Calculated properties

With DFT (r2SCAN), we obtain for orthorhombic Li₆PdBr₈ (space group Immm) a mean atomic volume of 22.5 Å³ per atom.
Calculations on Zr3Ni2PtAl3 (space group P-62m) with DFT (r2SCAN) yield a mean atomic volume of 16.5 Å³ per atom.
Calculations on orthorhombic Fe₃Co₈Ga (space group Immm) with DFT-PBE yield a mean atomic volume of 11.4 Å³ per atom.
With DFT (r2SCAN), we obtain for monoclinic Na₁₁Mn₈(AsO₄)As₈ (space group P2) a mean atomic volume of 19.7 Å³ per atom.